When MgNbCo2 (No. 123) is calculated with r²SCAN, the density of states within about 0.2 eV of the Fermi energy is 0.515 states/eV per atom, the avg. Fermi velocity v_F is 3.658 10⁵ m/s, the spin polarization near E_F is 42.07 % and the largest single-site spin moment (m_max) is 0.988 Bohr magnetons.
We ran HSE12s on a (110)-oriented ordered YGa0.2Al0.8 surface (No. 123) (10.1 Å film) (remark: doubtful: it includes the strain energy of another functional's geometry) and found that its surface energy is 1.1 J m⁻².